DFT results

B1 Ga3 P4 in R3m was studied in PBEsol, where its hole conductivity effective mass (directional harmonic mean) equals 0.230 m0, its Hill shear modulus equals 60.17 GPa, its Young's modulus (Voigt–Reuss–Hill average) equals 149.3 GPa, its elastic constant C<sub>11</sub> equals 174.1 GPa and its elastic constant C<sub>12</sub> equals 55.10 GPa.
Mg1 O6 Sc2 Si1 in R3 was studied in PBEsol, where its low-frequency dielectric constant equals 15.